SevenNet-0 (machine-learned potential) run on BaMgO2(001) surface (Pnma), 6.0 Å thick finished: surface energy = 0.7 J/m2
HISS run on SrAsH (P21/m), (110) surface, 15.8 Å film finished: ionization potential = 4.2 eV
r2SCAN meta-GGA run on Sr3Zn6Al3SiGe2 (C2) finished: mean distance from Si to its 5 nearest neighbours = 2.579 Å, mean distance from Ge to its 5 nearest neighbours = 2.625 Å
r2SCAN+rVV10 run on TiCuAl(11-20) surface (P-6m2), 8.4 Å thick finished: work function = 4.6 eV
rVV10 run on PoI4 (P-1), S on the I site (2-fold site), 1 out of 24 finished: net spin moment of the cell = 0.999 μB, largest spin moment on one atom = 0.370 μB
DFT (PBEsol) run on GaAlSb2 (P-4m2), neutral Ga vacancy (site 2 of 2), 48 atoms per supercell, pure elements as reference (remark: doubtful) finished: formation energy = 2.0 eV
DFT-LDA run on Mn2CoAl3 (P4/mmm), neutral Co vacancy, 24-atom cell, from the pure elements (remark: doubtful: it includes the strain energy of another functional's geometry) finished: formation energy = 1.4 eV
PBEsol+DMFT run on Co2FeAl (Fm-3m), Ag substituting for Co, 12.5% Ag finished: largest lasting moment of a d shell in the paramagnet = 2.552 μB, largest instantaneous moment of a d shell = 2.760 μB
HSE06 hybrid DFT run on Hf2NiC(110) surface (Cmcm), 16.4 Å thick finished: density of states within about 0.2 eV of the Fermi level = 0.371 states/eV per atom
HISS run on Cu2Sb-type MnAlGe (P4/nmm), Ni on the Al site, 1 out of 8 finished: density of states within about 0.4 eV of the Fermi level = 0.250 states/eV per atom, spin polarisation near the Fermi level = -10.30 %, net spin moment of the cell = 30.42 μB, largest spin moment on one atom = 4.024 μB
r2SCAN meta-GGA run on TaNbMo2(110) surface (P4/mmm), 9.0 Å thick finished: mean distance to the nearest neighbour = 2.723 Å, distance between the film's outermost nuclei = 6.734 Å, shortest distance between two atoms = 2.698 Å
DFT (PBEsol) run on BaCuAs(001) surface (P213), 9.9 Å thick finished: electron affinity = 2.1 eV
SCAN+rVV10 run on MgIrGe(001) surface (P4/nmm), 12.3 Å thick (remark: doubtful: it includes the strain energy of another functional's geometry) finished: surface energy = 1.0 J/m2
r2SCAN meta-GGA run on ScTiPd2 (P4/mmm), neutral antisite Sc on the Pd sublattice, 32 atoms per supercell, pure elements as reference finished: formation energy = 2.1 eV
r2SCAN meta-GGA run on TlNi3O6 (C2/m), (100) surface, 9.4 Å film finished: ionization potential = 6.6 eV
DFT (PBEsol) run on Ba2N2F(010) surface (C2/c), 8.2 Å thick finished: ionization potential = 1.4 eV
optB88-vdW run on Hf3MoRu2(110) surface (P4/mmm), 9.1 Å thick finished: density of states within about 0.2 eV of the Fermi level = 1.037 states/eV per atom
HSE06 hybrid DFT run on zircon (ZrSiO4), Mg on the Si site, 1 out of 6 finished: theoretical widest gap near the Fermi level = 5.074 eV, theoretical gap between filled and empty levels = 0.376 eV, net spin moment of the cell = 2 μB, largest spin moment on one atom = 0.359 μB [experiment: undoped ZrSiO4 (body-centred tetragonal, I41/amd): band gap = 6.5 eV (approximate)]
WC run on TiPtAuCu(100) surface (I-4m2), 11.7 Å thick finished: work function = 5.0 eV
WC run on HCrO2 (Cc), neutral Cr vacancy, 32-atom cell (remark: doubtful: the moment doesn't fit the electron count, so bands are partly filled on this k-mesh) finished: net spin moment of the cell = 1.674 μB, largest spin moment on one atom = 2.564 μB
r2SCAN meta-GGA run on PtTe2 (Pa-3), neutral Pt vacancy, 24-atom supercell finished: mean outward shift of the defect site's first shell of neighbours = 0.009 Å, largest shift of a host atom = 0.095 Å
HSEsol run on MgCu9In2 (C2/m) finished: density of states within about 0.4 eV of the Fermi level = 0.297 states/eV per atom
r2SCAN meta-GGA run on SrCaPtAu(110) surface (F-43m), 7.6 Å thick finished: mean distance to the nearest neighbour = 3.057 Å, distance between the film's outermost nuclei = 5.551 Å, shortest distance between two atoms = 2.944 Å
TM run on In2Ga5Sb7 (P1), neutral Ga vacancy (site 5 of 5), 28 atoms per supercell, pure elements as reference (remark: doubtful: it includes the strain energy of another functional's geometry) finished: formation energy = 2.0 eV
HSE06 hybrid DFT run on BeHgZn2S4 (R3m), (11-20) surface, 7.5 Å film finished: ionization potential = 6.6 eV
HSE06 hybrid DFT run on Ta4NbMo2C7 (Cm), neutral C vacancy (next to 1 Mo, 2 Nb and 3 Ta), 42 atoms per supercell, pure elements as reference (remark: doubtful: it includes the strain energy of another functional's geometry) finished: formation energy = 0.0 eV
HSE06 hybrid DFT run on Ti3TaMo8 (Immm), Fe on the Mo site (next to 4 Mo, 1 Ta and 3 Ti), 1 out of 24 finished: substitution energy = 1.5 eV
DFT (PBEsol) run on VCo2Ga (Fm-3m), (110) surface, 4.0 Å film finished: mean distance to the nearest neighbour = 2.283 Å, distance between the film's outermost nuclei = 2.499 Å, shortest distance between two atoms = 2.215 Å
WC run on Sc2TaNbO8 (Immm) (remark: doubtful: it includes the strain energy of another functional's geometry) finished: formation energy = -3.2 eV/atom
HSE06 hybrid DFT run on HfTaN (P4/nmm), (100) surface, 6.5 Å film finished: density of states within about 0.2 eV of the Fermi level = 0.516 states/eV per atom
HSE06 hybrid DFT run on CdHg2Te3(010) surface (Cc), 20.7 Å thick (remark: doubtful: it includes the strain energy of another functional's geometry) finished: surface energy = 0.2 J/m2
HSE12s run on Ba2Pd6BSb (C2/m), neutral B self-interstitial, 30-atom supercell (remark: doubtful: the average over energy may be far from the value at the Fermi level itself, and can even change the other way) finished: density of states within about 0.4 eV of the Fermi level = 0.369 states/eV per atom